DFT results

H/Ge(100)-(2×1) (1 ML, one H per dimer atom), Cl atom (bonded to Ge of the surface) of the adsorbed product of the step Ge-H* + BCl3 → Ge-Cl* + BHCl2, at a coverage of 0.78/nm² / r2SCAN+rVV10 (remark: the product may have lower forms) / bond length Cl-Ge (to the surface): 2.19 Å / height above the adsorbate-free surface's top heavy atom: 2.0 Å